When a pair made of a hydrogen interstitial defect and a carbon-for-oxygen substitution in monoclinic zirconium oxide (space group P2$_1$/c) (charge +1, on the O site with 3 Zr at 2.05 to 2.16 Å, atom: Zr with 6 O at 2.08 to 2.23 Å and 1 C at 2.20 Å, 2.2 Å from the defect) is calculated with HSE06 ΔSCF on r2SCAN geometries (remark: such values missed their lab check, which had only other elements), the Zr 3d core-electron binding energy shift (ΔCEBE) relative to the pristine lattice is -0.68 eV.

We ran PBEsol ΔSCF on HSE06 geometries on a Zr atom (bonded to 7 O at 2.02 to 2.28 Å; 3.0 Å from the defect's centre; 3.2 Å into the amorphous ZrO2 from the interface) at an O vacancy (charge +2; 1.7 Å into the amorphous ZrO2 from the interface) in a stack of a-ZrO$_2$ on a-Al$_2$O$_3$ (remark: atoms' shifts narrowly missed their lab check; one small model of the interface; includes a wider rearrangement of the stack) and found that its Zr 3d CLS vs. the same atom with the defect absent is 0.34 eV, its initial-state term of ΔE$_B$(Zr 3d) relative to the same atom in the defect-free model is 0.37 eV and its final-state contribution to the Zr 3d core-level shift relative to the same atom without the defect is -0.03 eV.

When a Zr atom (bonded to 6 O at 2.06 to 2.33 Å; 2.3 Å from the defect's centre; 0.9 Å into the orthorhombic Hf0.5Zr0.5O2 from the interface) at an O vacancy (charge -2; 0.3 Å into the orthorhombic Hf0.5Zr0.5O2 from the interface) in a stack of (100)-oriented orthorhombic Hf$_{0.5}$Zr$_{0.5}$O$_2$ on amorphous SiO$_2$ is calculated with r2SCAN ΔSCF on HSE06 geometries (remark: atoms' shifts narrowly missed their lab check; one small model of the interface; the alloy is an ordered stand-in), the core-level Zr 3d binding-energy shift (relative to the mean line inside the orthorhombic Hf0.5Zr0.5O2 without the defect) is -1.82 eV.

When a pair made of an oxygen interstitial and a hydrogen interstitial defect in ordered Hf$_{0.5}$Zr$_{0.5}$O$_2$ (space group Pc) (polar orthorhombic phase, Hf and Zr in alternate (001) planes, charge -1, on the O site with 2 Hf at 2.04 to 2.14 Å and 1 Zr at 2.17 Å, atom: Zr with 8 O at 2.06 to 2.31 Å, 2.2 Å from the defect) is calculated with r2SCAN ΔSCF (remark: such values missed their lab check, which had only other elements), the Zr 3d core-electron binding energy shift (ΔCEBE) relative to the pristine lattice is -0.31 eV, the initial-state Zr 3d binding-energy shift with respect to the pristine crystal is -0.25 eV and the final-state relaxation contribution to the Zr 3d BE shift from the perfect-lattice value is -0.06 eV.

When a pair made of a hydrogen interstitial defect and a zirconium-for-silicon substitution in low quartz (silicon dioxide) (charge +1, atom: Zr with 4 O at 1.91 to 2.13 Å, part of the defect) is calculated with HSE06 ΔSCF on r2SCAN geometries (remark: such values missed their lab check, which had only other elements), the Zr 3d core-level binding energy shift relative to substitutional Zr on the Si site in charge state 0 is 1.63 eV.

When a Zr atom (bonded to 7 O at 2.05 to 2.29 Å; 3.6 Å into the amorphous ZrO2 from the electrode's outer plane) in a stack of a-ZrO$_2$ between two TiN(001) contacts (5.2 extra O/nm²) is calculated with PBEsol ΔSCF on r2SCAN geometries (remark: atoms' shifts narrowly missed their lab check; one small model of the interface; the shift's zero is unsure by a few tenths of an eV), the ΔE$_B$(Zr 3d) relative to the a-ZrO$_2$ average taken 3–5.5 Å from the metal electrode is -0.22 eV, the initial-state Zr 3d core-level BE shift (zero at the mean line 3–5.5 Å from the metal in amorphous ZrO$_2$) is -0.29 eV and the final-state term of ΔE$_B$(Zr 3d) relative to the mean line 3–5.5 Å from the metal in a-ZrO$_2$ is 0.07 eV.